According to HSE06, ScCoRuSi (space group F-43m) has a computed band-gap energy of 0.15 eV.
At the r²SCAN+rVV10 level, monoclinic K$_2$CeYSe$_4$ (space group P2/m) shows a computed band-gap energy of 0.86 eV.
According to HSE06, hexagonal LaZnAl$_{11}$O$_{19}$ (space group P6$_3$mc) has a computed band-gap energy of 6.84 eV.
At the HSE06 level, monoclinic CaCuF$_5$ (space group C2/c) shows a computed band-gap energy of 3.58 eV.
According to r2SCAN, rhombohedral MgAu$_2$Zn$_4$ (space group R$\bar{3}$m) has a computed band-gap energy of 0.00 eV.
According to HSE06, trigonal CePaMoO$_6$ (space group P$\bar{3}$1c) has a computed band-gap energy of 1.34 eV.
At the HSE06 level, hexagonal Mg$_2$Ni$_3$Si (space group P6$_3$/mmc) shows a computed band-gap energy of 0.00 eV.
At the r2SCAN level, rhombohedral Tc$_2$O$_3$F$_3$ (space group R$\bar{3}$) shows a computed band-gap energy of 0.00 eV.